hcp Fe (P6₃/mmc) by MEAM (force field) → lowest optical phonon at the zone centre (negative if imaginary) 127.3 cm⁻¹